B$_2$Ba$_2$CoO$_6$ (C2/m, monoclinic); r2SCAN+U; E$_{form}$: -2.74 eV per atom
Ge$_3$La$_2$PtRh$_4$ (P$\bar{4}$m2, tetragonal); r2SCAN meta-GGA; E$_{form}$: -0.87 eV per atom